formula	symmetry	system	functional	remark	result
Mo2NiCrB2	#30	-	DFT-r2SCAN	-	electronic DOS in a window of about ±0.4 eV centered on the Fermi energy 0.648 states/eV per atom; E_mix (ref. CrMoB and NiMoB, both P4/nbm) 25.07 meV per atom
SnAlZr10Sb4	#97	cadmium replacing antimony, 25% Cd doping	r2SCAN+SOC	-	electronic DOS in a window of about ±0.4 eV centered on the Fermi energy 0.778 states/eV per atom
CdPdLa	#157	-	DFT-r2SCAN	-	electronic DOS in a window of about ±0.4 eV centered on the Fermi energy 0.683 states/eV per atom
LaAg5	F-43m	neutral Ag vacancy (6-fold site), 24-atom cell	DFT-r2SCAN	-	electronic DOS in a window of about ±0.4 eV centered on the Fermi energy 0.485 states/eV per atom
Ag2KCs3Sb2	#6	mercury replacing silver, 1 of 8 replaced	DFT-PBEsol	-	calculated E_gap (HOMO-LUMO) 0.000 eV
InZnHf4N2	#187	neutral hafnium antisite on the indium site, 32-atom host supercell	DFT-PBEsol	-	electronic DOS in a window of about ±0.4 eV centered on the Fermi energy 0.450 states/eV per atom
SnZn2Mg3	#123	neutral zinc vacancy, relative to the pure elements, supercell of 54 atoms	optB88-vdW	doubtful: it includes the strain energy of another functional's geometry	defect formation enthalpy ΔHf 0.30 eV
Ga2ZnCuRh4	#123	silver replacing copper, 1 of 4 replaced	DFT-PBEsol	doubtful: the average over energy may be far from the value at the Fermi level itself, and can even change the other way	electronic DOS in a window of about ±0.4 eV centered on the Fermi energy 0.650 states/eV per atom
Sn3Au6Pd7	#123	neutral carbon interstitial, relative to the pure elements, supercell of 32 atoms	r2SCAN+SOC	doubtful: it includes the strain energy of another functional's geometry	defect formation enthalpy ΔHf 4.21 eV
orthorhombic copper germanium selenide	-	gold replacing germanium, 1 of 5 replaced	rev-vdW-DF2	-	electronic DOS in a window of about ±0.4 eV centered on the Fermi energy 0.327 states/eV per atom
SnW3S7Se	#156	arsenic replacing sulfur (site 7 of 7), 1 of 21 replaced	rev-vdW-DF2	doubtful: it includes the strain energy of another functional's geometry	substitution energy E_sub 2.07 eV
RbLiGeF6	P312	(11-20) surface, 10.4 Å film	DFT-r2SCAN	-	CBM depth below vacuum 3.05 eV
ordered Hf0.5Zr1.5N	#164	neutral nitrogen vacancy (next to 6 Zr), 36-atom host supercell	DFT-HSE06	-	electronic DOS in a window of about ±0.4 eV centered on the Fermi energy 0.515 states/eV per atom
ZrHf2Sc8	#2	(100) slab, film 15.8 angstroms in thickness	DFT-r2SCAN	-	electronic DOS in a window of about ±0.2 eV centered on the Fermi energy 1.560 states/eV per atom
GaFe2CrC	#123	neutral carbon vacancy, 30-atom host supercell	DFT-r2SCAN	-	avg. 1NN radial relaxation around the defect (+ outward, − inward) -0.084 angstrom; maximum atomic displacement in the host lattice 0.132 angstrom
Zn2Ca3Si4	#12	-	HSE12s	-	calculated band gap 0.00 eV